Calculated properties

| Formula | Space group | Case | Theory | Remark | Result | experiment |
|---|---|---|---|---|---|---|
| Cs2IrPdO6 | P-3m1 | - | DFT (r2SCAN) | not the ground state | largest local spin magnetic moment μ_spin 1.240 μB | - |
| B2 VRu(110) slab | - | 10.5 Å slab | DFT (r2SCAN) | - | theoretical bandgap energy 0.00 eV | bulk VRu (CsCl type, Pm-3m): band gap 0 eV (a metal, no gap) |
| Y₄AlCl₅ | P1̄, no. 2 | neutral interstitial Al, 30-atom supercell, elemental reference states | DFT (PBEsol) | - | formation enthalpy 1.10 eV | - |
| In3Ga2As2Sb3 | R3m | - | DFT (r2SCAN) | - | formation energy per atom -0.28 eV atom⁻¹ | - |
| CoGa₅ | I4/mcm, no. 140 | - | PBEsol+DMFT | - | long-time d-shell moment in the paramagnet (maximum over sites) 0.083 μB; maximum short-time (τ = 0) d-shell moment 1.365 μB | - |
| TiIr₅(100) slab | Cmmm, no. 65 | 7.6 Å slab | HISS | doubtful: it includes the strain energy of another functional's geometry | surface energy 3.67 J m⁻² | - |
| Ta₆Ru₇(101̄1) slab | R3̄m, no. 166 | 8.7 Å slab | DFT (PBEsol) | - | mean density of states in a window of roughly ±0.2 eV centred on E_F 0.943 states/eV per atom | - |
| NaHCN₂ | Pbcm, no. 57 | P on the N site (4-fold site), 6.25% P-doped | DFT (PBEsol) | - | theoretical widest gap in the density of states around E_F 3.074 eV; theoretical HOMO-LUMO gap 3.074 eV | - |
| KTl₂TaSe₄ | I4̄2m, no. 121 | Cd on the Tl site, 25% Cd-doped | DFT (r2SCAN) | - | length of lattice vector c 8.095 Å; mean dopant–neighbour distance over the 4 closest atoms 2.947 Å; ΔV/V (per-atom volumes) -3.669 % | - |
| BaZnCO3F2 | P63/m | B substituting for C, 25% B | GW (G0W0@r²SCAN) | - | theoretical widest gap in the density of states around E_F 4.868 eV; theoretical HOMO-LUMO gap 1.999 eV | - |
| V3NiO8 | C2 | - | DFT (r2SCAN) | - | mean density of states in a window of roughly ±0.4 eV centred on E_F 0.273 states/eV per atom; spin polarization ratio near the Fermi energy -18.55 %; largest local spin magnetic moment μ_spin 1.444 μB | - |
| CoPd₂(001) slab | Immm, no. 71 | 8.1 Å slab | DFT (PBEsol) | - | mean density of states in a window of roughly ±0.2 eV centred on E_F 1.182 states/eV per atom; spin polarization ratio near the Fermi energy -76.33 %; largest local spin magnetic moment μ_spin 2.063 μB | - |
| Hf₃TaRu₄ | P4/mmm, no. 123 | neutral vacancy on the Ru sublattice (14-fold site), 32 atoms per supercell | DFT (PBEsol) | doubtful | mean density of states in a window of roughly ±0.4 eV centred on E_F 0.463 states/eV per atom | - |
| CrPS₃Te | - | free-standing 2D crystal | DFT (LDA) | - | electron affinity χ 5.49 eV | - |
| magnesium heptaboride | Imma, no. 74 | Hg on the B site (site 1 of 5), substituted fraction x = 1/28 | DFT (PBEsol) | - | substitution energy 7.10 eV | - |
| UIr₂Si₂ | I4/mmm, no. 139 | neutral vacancy on the U sublattice, 30-atom supercell, elemental reference states | PET-OMat-S (machine-learned potential) | - | formation enthalpy 2.73 eV | - |